Simulation summary

Ti3CuAl2N (Fd-3m) by DFT (r2SCAN) -> single-crystal elastic constant C11 330 GPa, single-crystal elastic constant C12 79.5 GPa, single-crystal elastic constant C44 126 GPa
La2Pt2Bi (P4/mbm, #127) by r²SCAN+rVV10 -> interband imaginary permittivity ε″ at 3 eV 15, interband imaginary permittivity ε″ at 5 eV 8.1